Computed values

r2SCAN meta-GGA gives Sr2MgTeO6 in I4/m a density of 5.65 g/cm³, an energy above competing phases of -64 meV/atom and a cohesive energy of 5.01 eV/atom. r2SCAN meta-GGA predicts that TaMnB in Pnma, #62 has a density of 12.07 g/cm³, an energy above competing phases of 53 meV/atom, a cohesive energy of 6.33 eV/atom and a states at Fermi level of 0.54 per eV per atom. r²SCAN+rVV10 predicts that La3Sc2Sn3 in P63/mcm, #193 has a density of 6.07 g/cm³, an energy above competing phases of 70 meV/atom, a cohesive energy of 4.69 eV/atom and a states at Fermi level of 0.56 per eV per atom. r2SCAN meta-GGA predicts that Cs2Pt4Ge3Si in P-4m2, #115 has a density of 8.19 g/cm³, an energy above competing phases of 118 meV/atom, a cohesive energy of 4.47 eV/atom and a states at Fermi level of 0.39 per eV per atom. r2SCAN meta-GGA predicts that ZnGa2SnN4 in I-42m, #121 has a density of 6.37 g/cm³, an energy above competing phases of 23 meV/atom and a cohesive energy of 4.04 eV/atom. r2SCAN meta-GGA gives Hf4MoTe4 in I4/m, #87 a density of 10.32 g/cm³, an energy above competing phases of 58 meV/atom, a cohesive energy of 5.14 eV/atom and a states at Fermi level of 0.46 per eV per atom. r2SCAN meta-GGA predicts that LaYAl4 in F-43m, #216 has a density of 4.35 g/cm³, an energy above competing phases of 28 meV/atom, a cohesive energy of 4.27 eV/atom and a states at Fermi level of 0.81 per eV per atom. r2SCAN meta-GGA predicts that LiCaMgSiN3 in C2/m, #12 has a density of 2.91 g/cm³, an energy above competing phases of 3 meV/atom and a cohesive energy of 4.69 eV/atom.